Crystal & Symmetry & System & Theory & Work function [eV] \\
\hline
tetragonal Y2RuZn4 & P4/nmm & (001)-oriented surface, 2 Y termination above Y & r2SCAN & 2.67 \\
tetragonal Y3Co4B4N3 & I4/mmm & (101)-oriented surface, a half-occupied layer of Y termination above Co, B, N and Y & r2SCAN & 3.29 \\
tetragonal Ca2Mn3CuGe4 & P-4m2 & (101)-oriented surface, a half-occupied layer of Ca termination above 2 Mn & r2SCAN & 2.82 \\
orthorhombic Zr4CN & Imma & (101)-oriented surface, C termination above 4 Zr & r2SCAN & 4.99 \\
hexagonal ScMn6Ge6 & P6/mmm & (10-11)-oriented surface, 2 Ge termination above 3 Mn & r2SCAN & 4.57 \\
cubic Hf4N & Pm-3m & (110)-oriented surface, a half-occupied layer of Hf termination above Hf2N & r2SCAN & 3.54 \\
orthorhombic Sc3SeS2 & Immm & (011)-oriented surface, Sc termination above S, Sc and S & r2SCAN & 3.07 \\
orthorhombic Ni5Pt3 & Cmmm & (001)-oriented surface, Ni3Pt termination above Ni2Pt2 & r2SCAN & 5.13 \\